{"compound": "Si(100)-(2×1):Cl with one Cl on each dimer atom", "system": "etch step Cl2(g) → Cl (held as an anion, near the surface but with no covalent bond to it) + Cl (on a further Si and a further Si), with the surface's Si-Si parted (the first reaction of Cl2 near the Ge-Si back bond of (*Si)2(*SiCl)GeCl; Ge in place of the reacting Si atom), surface unit cell of 1.18 nm²", "method": "HSE06-D3(BJ)//r²SCAN+rVV10", "remark": "not checked against measurements", "adsorption energy before reaction (negative if bound) [eV]": -0.21, "reaction energy (from the separated reactants to the product) [eV]": 0.47}